{"formula": "Mo₂C (dimolybdenum carbide)", "sg": "P-3m1", "xc": "PBEsol", "formation energy from the elements [eV/atom]": -0.14, "expt.": "Mo2C (phase not stated): formation enthalpy -10.9 kcal/mol (298 K)"}
{"formula": "Ca₂AgAu₅Ga₄", "sg": "Immm", "xc": "HSE06", "formation energy from the elements [eV/atom]": -0.45}
{"formula": "marcasite-type ruthenium dinitride", "xc": "TM", "formation energy from the elements [eV/atom]": 0.29}
{"formula": "W4Rh", "sg": "I4/m", "xc": "SevenNet-l3i5 (machine-learned potential)", "formation energy from the elements [eV/atom]": 0.06}
{"formula": "SrCaBiSbO6", "sg": "R3", "xc": "r2SCAN", "formation energy from the elements [eV/atom]": -2.22}
{"formula": "K₂AgNbO₄", "sg": "I-4", "xc": "HSE06", "formation energy from the elements [eV/atom]": -1.90}
{"formula": "BaCd₃Se₄", "sg": "P6₃/mmc", "xc": "MACE-MPA-0 (machine-learned potential)", "formation energy from the elements [eV/atom]": -0.82}
{"formula": "Ca4Sn2TeSe5", "sg": "C2/m", "xc": "PBEsol", "remark": "doubtful: it relaxed to a cell whose proportions differ from the given one's by over 8%", "formation energy from the elements [eV/atom]": -1.41}
{"formula": "Ca₄AsS₂Cl", "sg": "I4/mmm", "xc": "r2SCAN+D3(BJ)", "formation energy from the elements [eV/atom]": -2.25}
{"formula": "Mg2Rh4ZnSi", "sg": "P4/mmm", "xc": "HSE06", "remark": "doubtful: it includes the strain energy of another functional's geometry", "formation energy from the elements [eV/atom]": -0.85}
{"formula": "MgRhCuSn", "sg": "F-43m", "xc": "PET-OMat-S (machine-learned potential)", "formation energy from the elements [eV/atom]": -0.32}
{"formula": "MgSiF₆ (magnesium fluorosilicate)", "sg": "Fm-3m", "xc": "PBEsol", "formation energy from the elements [eV/atom]": -3.36}
{"formula": "BaNi", "sg": "P6₃/mmc", "xc": "r2SCAN", "formation energy from the elements [eV/atom]": 0.07}
{"formula": "Ge₂Si₃C₂", "sg": "R3m", "xc": "r2SCAN+SOC", "formation energy from the elements [eV/atom]": 0.39}
{"formula": "Rb₂ZnCl₂Br₂", "sg": "I4/mmm", "xc": "MACE-MPA-0 (machine-learned potential)", "formation energy from the elements [eV/atom]": -1.61}
{"formula": "VCuGa₂", "sg": "P4/mmm", "xc": "r2SCAN-L", "formation energy from the elements [eV/atom]": -0.17}